Computed values

DFT-r2SCAN gives monoclinic La2GaN3 (space group C2/c) a shear modulus of 64 GPa and an E-modulus of 166 GPa. DFT-r2SCAN gives triclinic Y2BiGaO7 (space group P-1) a shear modulus of 63 GPa and an E-modulus of 161 GPa. DFT-r2SCAN gives Ac2O3 (space group P-3m1) a shear modulus of 40 GPa and an E-modulus of 107 GPa. DFT-r2SCAN predicts that hexagonal K2CaAu3As3 (space group P6_3/mmc) has a shear modulus of 21 GPa and an E-modulus of 54 GPa.